Computed values

crystal & case & method & remark & result \\
\hline
interstitial H near the interface of nitrided SiO2 on 4H-SiC(11-20) & 1.5 Å into the 4H-SiC from interface 2, bonded to 1 N at charge +1, bonded to 2 Si at charge -1 & hybrid DFT (HSE06) & one site in one model; its depth differs with its charge & total spin moment in charge state -1 0.00 μB; H–Si bond length, the shortest bond of the H atom, in charge state -1 1.755 Å; q$_{IAO}$(H), charge state -1 -0.31 e \\
interstitial O near the a-SiO$_2$/a-InGaZnO$_4$ interface & 2.9 Å into the amorphous InGaZnO4 from interface 2, bonded to 2 O + 1 Zn at charge +2, bonded to 1 In + 1 Si + 2 Zn at charge -2 & hybrid DFT (HSE06) & one site in one model & total spin moment in charge state 0 0.00 μB; nearest-neighbor distance of the O atom, to O, charge state 0 1.449 Å; q$_{IAO}$(O), charge state 0 -0.47 e \\